First-principles data

DFT-PBEsol gives the (010) surface of Au6In3Sb2 (P21/c) (11.3 Å film) a work function of 4.44 eV.